Q: What does GGA-PBEsol give for AgInSb in Fmmm?
A: The lattice constant a is 5.588 Å, the lattice constant b is 9.704 Å, the lattice constant c is 10.13 Å, the density is 8.332 g/cm³ and the mean distance to the nearest neighbour is 2.935 Å.

Task: estimate the SevenNet-0 (machine-learned potential) result for Pt3Ge in I4/mcm.
Answer: formation energy -0.3 eV/atom

Q: What does r2SCAN meta-GGA give for RbAgF2 in R-3m?
A: The formation energy is -2.0 eV/atom.

Task: estimate the r2SCAN meta-GGA result for Zr3PdPtNiAl3 in P-6.
Answer: density of states within about 0.2 eV of the Fermi level 0.333 states/eV per atom

Q: What does r2SCAN+rVV10 give for NiSnO3 in R-3 ([11-20] axis strained uniaxially by -2.25%)?
A: The largest spin moment on one atom is 1.691 μB.

Q: What does TM give for RbCsSc2Se4 in P-6m2?
A: The volume is 28 Å³/atom.

Q: What does PET-MAD-S 1.6 (machine-learned potential) give for Sn2CGe in P63mc?
A: The shear modulus (Hill average) is 37.33 GPa, the Young's modulus (Hill average) is 95.40 GPa, the elastic constant C11 is 116.4 GPa, the elastic constant C12 is 44.49 GPa, the elastic constant C13 is 41.01 GPa and the elastic constant C33 is 164.1 GPa.

Task: estimate the r2SCAN+D3(BJ) result for Au2AsPS8 in C2.
Answer: formation energy -0.1 eV/atom

Task: estimate the GGA-PBEsol result for PdAuAgSn in I-4m2.
Answer: density of states within about 0.2 eV of the Fermi level 0.374 states/eV per atom, mean Fermi velocity 9.202 10⁵ m/s, elastic constant C11 172.5 GPa, elastic constant C12 94.28 GPa, elastic constant C13 135.9 GPa and elastic constant C33 138.5 GPa

Q: What does SevenNet-0 (machine-learned potential) give for TiVGe in P4/nmm?
A: The formation energy is -0.6 eV/atom.

Task: estimate the rVV10 result for CrGa2S4 in P-3m1 (remark: without LO-TO splitting).
Answer: highest zone-center phonon 337 cm-1

Task: estimate the GGA-PBEsol result for ordered Mg0.75Zn0.25O in Pm-3m (pressure: 5 GPa).
Answer: calculated smallest direct gap 3.606 eV